compound	case	method	remark	etch product desorption energy [eV]
CoCl2(10-14)	reaction Co(TMEDA)* + 2 Cl* → Co vacancy + CoCl2(TMEDA)(g) (TMEDA = tetramethylethylenediamine) at a top Co atom (originally bonded to 5 Cl), surface unit cell of 1.49 nm²	r2SCAN+rVV10	not checked against measurements	2.13
NiCl2(10-14)	reaction NiH* + Cl* → Ni vacancy + NiHCl(g) at a top Ni atom (originally bonded to 5 Cl), surface unit cell of 1.44 nm²	HSE06-D3(BJ)//r2SCAN+rVV10	not checked against measurements; a state may be metastable	2.94
adsorbate-free In2O3(111) (bixbyite)	reaction InCl3(N2H4)* + 3 H* (on O) → In vacancy holding 3 H + InCl3(N2H4)(g) at a top In atom (originally bonded to 5 O), surface unit cell of 1.78 nm²	rev-vdW-DF2//r2SCAN+rVV10	not checked against measurements; a state may be metastable; the last uptake includes an O atom's return to its site	2.56
bare amorphous Al2O3 surface	reaction AlCl3(NH3)2* + 3 H* (on O) → Al vacancy holding 3 H + AlCl3(NH3)2(g) at a top Al atom (originally bonded to 3 O), surface unit cell of 1.11 nm²	ωB97M-V//r2SCAN+rVV10	not checked against measurements; one patch of a glass that a learned potential made	2.55
bare amorphous HfO2	reaction Hf(CH3COO)4* + 4 H* (on O) → Hf vacancy holding 4 H + Hf(CH3COO)4(g) at a top Hf atom (originally bonded to 5 O), 1.19 nm² cell	RPBE//r2SCAN+rVV10	not checked against measurements; a state may be metastable; crowded by its periodic images; one patch of a glass that a learned potential made	-0.28
clean w-ZnO(10-10)	reaction ZnCl2(N2H4)* + 2 H* (on O) → Zn vacancy holding 2 H + ZnCl2(N2H4)(g) at a top Zn atom (originally bonded to 3 O), surface unit cell of 1.34 nm²	RPBE//r2SCAN+rVV10	not checked against measurements; a state may be metastable	1.69
ZnF2(110)	reaction Zn(Me2amd)2* → Zn vacancy + Zn(Me2amd)2(g) (Me2amd = N,N'-dimethylacetamidinate) at a top Zn atom (originally bonded to 5 F), 1.65 nm² cell	ωB97M-V//r2SCAN+rVV10	not checked against measurements; a state may be metastable	3.98
InF3(01-12)	reaction In(CH3)* + 2 F* → In vacancy + InF2(CH3)(g) at a top In atom (originally bonded to 6 F), surface unit cell of 1.17 nm²	ωB97M-V//r2SCAN+rVV10	not checked against measurements	3.62
HfF4(100) + 1 HfF4 unit	reaction Hf(TMEDA)* + 4 F* → HfF4(TMEDA)(g) (TMEDA = tetramethylethylenediamine) at the added Hf atom (originally bonded to 6 F), surface unit cell of 1.52 nm²	ωB97M-V//r2SCAN+rVV10	not checked against measurements	3.01
amorphous AlF3	reaction Al(Me2amd)3* → Al vacancy + Al(Me2amd)3(g) (Me2amd = N,N'-dimethylacetamidinate) at a top Al atom (originally bonded to 5 F), surface unit cell of 1.39 nm²	RPBE//r2SCAN+rVV10	not checked against measurements; a state may be metastable; one site of one small amorphous model	0.54
pristine NiO(100) surface	reaction Ni(hfac)2* + 2 H* (on O) → Ni vacancy holding 2 H + Ni(hfac)2(g) at a top Ni atom (originally bonded to 5 O), surface unit cell of 1.38 nm²	r2SCAN+rVV10	not checked against measurements; a structure isn't fully relaxed; another spin state is close in energy; crowded by its periodic images	3.37
Ru(0001) with an adatom	reaction Ru(CO)* → Ru(CO)(g) at the added Ru atom (originally bonded to 3 Ru), 1.57 nm² cell	r2SCAN+rVV10	not checked against measurements; its electronic state is in doubt	4.41
CdF2(111)	reaction Cd(CH3COO)* + F* → Cd vacancy + CdF(CH3COO)(g) at a top Cd atom (originally bonded to 7 F), surface unit cell of 1.50 nm²	rev-vdW-DF2//r2SCAN+rVV10	not checked against measurements	3.73
HfF4(100)	reaction Hf(CF3COO)3* + F* → Hf vacancy + HfF(CF3COO)3(g) at a top Hf atom (originally bonded to 6 F), 1.52 nm² cell	RPBE//r2SCAN+rVV10	not checked against measurements	0.54
fluorinated monoclinic ZrO2(-111) surface at a F coverage of 18.0 nm⁻²	reaction Zr(C2H5)2* + 2 F* → Zr vacancy + ZrF2(C2H5)2(g) at a top Zr atom (originally bonded to already come out onto the surface, 6.4 Å from its site, and has 6 F), rebuilt surface structure, A_cell = 1.33 nm²	HSE06-D3(BJ)//r2SCAN+rVV10	not checked against measurements; the surface has many rebuilt forms, and lower ones may exist; the surface is metastable, as it has a lower form	2.47
(100) surface of δ-ZnCl2	reaction Zn(HCOO)2* → Zn vacancy + Zn(HCOO)2(g) at a top Zn atom (originally bonded to 4 Cl), surface unit cell of 1.82 nm²	HSE06-D3(BJ)//r2SCAN+rVV10	not checked against measurements	2.91
MgF2(110)	reaction MgI* + F* → Mg vacancy + MgFI(g) at a top Mg atom (originally bonded to 5 F), surface unit cell of 1.58 nm²	RPBE//r2SCAN+rVV10	not checked against measurements	3.29
fluorinated monoclinic ZrO2(-111) surface at a F coverage of 18.0 nm⁻²	reaction Zr(CH3)* + 3 F* → Zr vacancy + ZrF3(CH3)(g) at a top Zr atom (originally bonded to already come out onto the surface, 6.4 Å from its site, and has 6 F), rebuilt surface structure, A_cell = 1.33 nm²	rev-vdW-DF2//r2SCAN+rVV10	not checked against measurements; includes a rearrangement of the surface; the surface has many rebuilt forms, and lower ones may exist; the surface is metastable, as it has a lower form	1.59
β-ZrF4(100)	reaction Zr(THF)* + 4 F* → Zr vacancy + ZrF4(THF)(g) at a top Zr atom (originally bonded to 6 F), 1.54 nm² cell	ωB97M-V//r2SCAN+rVV10	not checked against measurements	4.13
MgCl2(10-14)	reaction Mg(N2H4)* + 2 Cl* → Mg vacancy + MgCl2(N2H4)(g) at a top Mg atom (originally bonded to 5 Cl), 1.56 nm² cell	RPBE//r2SCAN+rVV10	not checked against measurements	1.57
YF3(010)	reaction Y* + 3 F* → Y vacancy + YF3(g) at a top Y atom (originally bonded to 8 F), surface unit cell of 1.66 nm²	rev-vdW-DF2//r2SCAN+rVV10	not checked against measurements	5.60